Simulation summary

[PBEsol] Au, (110) slab, ~13 Å thick, outermost Au replaced by Pd: work function Φ = 4.72 eV
[PBEsol] Nb2CN [Pmmn, No. 59], (001) slab, t_film = 18.8 Å: density of states within about 0.2 eV of the Fermi energy = 0.418 states/eV per atom
[PBE] K3Na3B2S6 [P-1]: computed largest E_g near the Fermi energy = 2.580 eV, computed highest occupied to lowest unoccupied eigenvalue gap = 2.580 eV
[PBEsol+D3(BJ)] Si5GeN8 [Pm, No. 6], neutral V_{N} center (site 2 of 8), supercell size: 28 atoms: net spin magnetic moment per cell = 1 μB, maximum local spin moment = 0.210 μB
[PBE0] SiC [C2/m], neutral Si vacancy (3-fold site), 48-atom cell (remark: doubtful): computed largest E_g near the Fermi energy = 0.817 eV, computed highest occupied to lowest unoccupied eigenvalue gap = 0.817 eV [measured: undoped SiC (6H, P63mc): band gap 3.0 eV (indirect)]
[rSCAN] CoAuAs2 [P-3m1, No. 164], neutral Au_{Co} center, supercell size: 36 atoms: density of states within about 0.4 eV of the Fermi energy = 0.588 states/eV per atom
[PET-OMat-S+D3(BJ) (machine-learned potential)] MoSeTe [Cm, No. 8]: V/N = 22.1 Å3/atom
[r²SCAN+D3(BJ)] Cu2Sn4CdCaO8 [I4mm, No. 107]: computed electronic band gap = 0.00 eV